| compound | system | method | mean 2D Young's modulus [N/m] |
|---|---|---|---|
| MoS2 | 2D form | WC | 132.3 |
| ScGeSbTe4 | 2D form | DFT-PBEsol | 83.44 |
| Ge2SSe | sheet | DFT-PBEsol | 41.00 |
| ordered In2S0.5SeTe1.5 | 2D form | DFT-PBE | 39.25 |
| ordered CdS0.5Se0.5 | 2D form | DFT-PBE | 57.57 |
| Sb2S3 | 2D form | DFT-PBE | 71.57 |
| GaN | 2D form | GFN1-xTB (tight binding) | 59.49 |
| BP | 2D form | DFT-PBEsol | 136.2 |
| SnSeTe | 2D form | PET-OMat-S (machine-learned potential) | 29.28 |
| ordered ReS1.5Se0.5 | 2D form | PET-MAD-S 1.6 (machine-learned potential) | 142.2 |
| WTe2 | 2D form | DFT-PBE | 85.40 |
| MoSTe | sheet | DFT-r2SCAN | 97.05 |